When the etch step PF3(g) → F (on 1 Hf) + PF2 (on 2 Hf and 1 O) (PF3 breaking its P-F bond) on clean (-111)-oriented slab of monoclinic HfO2 (1.31 nm² surface cell) is calculated with r2SCAN+rVV10 (remark: not checked against measurements; the path starts from an adduct), the adsorption energy before reaction (negative if bound) is -1.49 eV.